DFT results

formula; case; theory; remark; quadrupole coupling C_Q of ¹⁷O [MHz]
a-InGaZnO4 (cooling rate 270 K/ps); "O atom (bonded to 1 In, 1 Ga and 2 Zn; 2.82 Å from the defect) at an O vacancy (charge 0; the missing O was bonded to 2 In and 2 Zn; nearest metals Zn at 1.5 Å, Zn at 1.9 Å, In at 1.9 Å, In at 2.4 Å and Ga at 3.5 Å)"; LAK on r2SCAN geometries; "such values missed their lab check; a learned potential made the glass"; 3.13